RPBE against the same mixture predicts that delafossite CuNdO2 (compare: mixture) has an energy in RPBE above the mixture of its competing phases of -47 meV per atom.

VASP (PBE, initial state) gives the O-bridged Si dimer terminated by H (left) and OH (right) at a strain of −1% a O 1s shift of 0.03 eV and a Si 2p shift of the left atom of 0.42 eV.